Calculated properties

Q: What does BEEF-vdW on rev-vdW-DF2 geometries give for an ordered monolayer of the alkene C6H12 (Ge-H* + R-CH=CH2 → Ge-CH2CH2R*, R = butyl) on (2×1)-reconstructed Ge(100) surface with each dimer atom capped by a single H (3.13 molecules per square nanometre, with 1 in the computational cell) (remark: not checked against measurements)?
A: The ΔE_rxn per molecule (vs uncoated surface + gas, negative if favourable) is -1.35 eV.

Q: What does r2SCAN give for the point defect Al(Ti) in ordered PbZr0.5Ti0.5O3 (R3m, No. 160)?
A: The number of singly occupied orbitals in the 0 charge state is 1 and the number of singly occupied orbitals in the -1 charge state is 0.0.

Q: What does PBEsol give for an ordered alloy formed by replacing 1 out of every 8 Al atoms with Sc in AlN (P63mc, No. 186) (hexagonal wurtzite, P3m1-symmetric Al7ScN8 cell with no net charge, shear deformation in the (10-10)[-12-10] system, otherwise stress-free) (remark: not checked against measurements; earlier instabilities weren't tested)?
A: The ideal shear strength (first maximum of the true stress) is 11.7 GPa, the critical engineering shear strain at the stress peak is 19.6 % and the Δτ_ideal/τ_ideal(pure host) is -30.2 %.

Task: estimate the r2SCAN on r2SCAN+rVV10 geometries result for a C atom (in C6H14NSi; bonded to 2 H, N and C; one of 2 alike) of the adsorbed product of the step O-H* + SiMe3(NC4H8) → O-SiMe2(NC4H8)* + CH4 on OH-terminated α-cristobalite SiO2(101) bearing 4.9 single Si–OH groups per square nanometer (surface coverage 0.61 nm⁻²) (remark: the product may have lower forms).
Answer: Bader effective charge of carbon in the ground state 0.29 e, Bader charge on core-ionised C, counting the hole's positive charge -0.73 e, increase in the adsorbate's Bader electron population with the core hole (an overestimate of the charge transfer) 0.08 and range of initial-state C 1s core-level shifts among like atoms (max − min) 0.30 eV

Task: estimate the r2SCAN ΔSCF on r2SCAN+rVV10 geometries result for a C atom (in C6H18HfN3; bonded to 3 H and N; C-N 1.45 Å; one of 5 alike) of the adsorbed product of the step O-H* + Hf(NMe2)4 → O-Hf(NMe2)3* + HNMe2 on amorphous InGaZnO4 with 6.9 OH per nm² (coverage 0.86 per nm²) (remark: not checked against measurements; one small patch, and a learned potential made the glass; the surface is metastable, as it has a lower form; the product may have lower forms).
Answer: C 1s binding energy minus that of C bonded to 3 H and one N in Hf(NMe2)4 gas -1.00 eV, initial-state contribution to ΔCEBE(C 1s) w.r.t. C bonded to 3 H and N in an isolated Hf(NMe2)4 molecule 0.15 eV and core-hole screening contribution to the C 1s core-level shift with respect to C bound to 3 H and N in gas-phase TDMAH -1.15 eV

Q: What does ωB97M-V//ωB97X-D3(BJ) give for the gas-phase dissociative ionization e⁻ + Si(nPr)Cl3 → Si(nPr)Cl2⁺ + Cl + 2 e⁻ (remark: not checked against measurements)?
A: The thermochemical threshold Eth(0 K) is 11.76 eV.

Q: What does ωB97M-V//ωB97X-D3(BJ) give for gaseous YH2(OH) (name: dihydrido(hydroxo)yttrium) (remark: not checked against measurements)?
A: The vertical IP is 9.15 eV, the adiabatic ionization energy (rearranged cation) is 7.16 eV, the vertical electron affinity is 0.27 eV, the electron affinity E(optimized neutral) − E(optimized anion) is 0.53 eV and the vertical photodetachment energy of the anion is 0.68 eV.

Task: estimate the DD-PBE0 on HSE06 geometries result for the point defect Co(Hf) in m-HfO2 (charge +1, spin 1, about C1 symmetry, nucleus: Hf with 7 O at 2.03 to 2.37 Å, 4.1 Å from the atom with the most spin) (remark: hardly checked against measurements for such a metal; a lower, rearranged state exists; the ground state is unsure; the isotropic part lacks core polarization).
Answer: A_iso(¹⁷⁷Hf) -5.70 MHz and dipolar ¹⁷⁷Hf hyperfine coupling constant T (A∥ = a_iso + 2T) -0.35 MHz

Q: What does PBEsol give for substitutional Sn on the Ru site at the Σ5(310)[001] symmetric tilt grain boundary of CsCl-type RuAl (solute coverage 1.18 atoms/nm²) (remark: not checked against measurements)?
A: The E_seg at the most stable site vs. the same site type in bulk RuAl (negative if bound) is -1.07 eV.

Task: estimate the HSE06 ΔSCF result for a Si atom (bonded to 1 H at 1.47 Å and 3 N at 1.71 to 1.76 Å; 2.0 Å into the amorphous Si3N4 from the interface) in a stack of SiO2 over Si3N4 (remark: atoms' shifts narrowly missed their lab check; one small model of the interface; the frozen core made Si's shifts 12% too large in test molecules).
Answer: Si 2p core-level shift with respect to the mean binding energy in the a-Si3N4 interior -0.16 eV

Task: estimate the DD-r2SCAN result for interstitial N in 4H-SiC (P63mc) (in its lowest form at each charge) (remark: not checked against measurements).
Answer: lowest eigenvalue of the elastic dipole tensor in charge state +1, with the Fermi level at the VBM (positive for lattice expansion) 7.7 eV, elastic dipole tensor, middle principal component, q = +1, EF at VBM, positive if the defect expands the lattice 9.8 eV and highest principal component of the elastic dipole tensor, P_max (charge state +1, Fermi level at the valence band maximum, positive for expansion of the host) 28.2 eV

Task: estimate the transition-state theory on HSE06-D3(BJ)//r2SCAN+rVV10 result for tetrakis(dimethylamido)hafnium adsorbed on a full inhibitor layer of 2,2,6,6-tetramethyl-3,5-heptanedione (enol) (bound by Hthd + NH2* → C11H19O2* + NH3; 1.7 per nm²) on a-Si3N4 with 4.3 NH2/nm² and 4.3 NH/nm² (in-plane cell area 1.16 nm², pressure of the gas 10 Pa) (remark: not checked against measurements; one patch of a glass that a learned potential made; the slab has a lower form; with estimated vibrations).
Answer: log₁₀ of the equilibrium fractional surface coverage of the undissociated molecule at 250 °C, reactions excluded -9.4